Computed values

formula	system	theory	remark	transition level above valence band of amorphous Al2O3 (+1/0) [eV]	transition level below conduction band of amorphous Al2O3 (+1/0) [eV]	transition level above valence band of amorphous SiO2 (+1/0) [eV]	transition level below conduction band of amorphous SiO2 (+1/0) [eV]	transition level above valence band of amorphous Al2O3 (0/-1) [eV]	transition level below conduction band of amorphous Al2O3 (0/-1) [eV]
interstitial hydrogen near the interface between amorphous Al2O3 and the underlying amorphous SiO2	z = 1.5 Å into a-SiO2 (z = 0 at interface 2), nearest bonded atoms 1 O at q = +1 and 1 Al at q = -1	HSE06 hybrid DFT	one site in one model; a metastable level; the H stays a proton, with its electrons on the stack's own atoms; this method missed its lab check	5.31	0.13	5.79	1.68	2.71	2.73